DFT results

S3 Se4 Sn2 Te1 Ti2 [P1] / r2SCANh (remark: doubtful: it includes the strain energy of another functional's geometry) / energy of mixing from TiSnS2Se2 and TiSnTe2Se2 in the C2 structure 4.202 meV/atom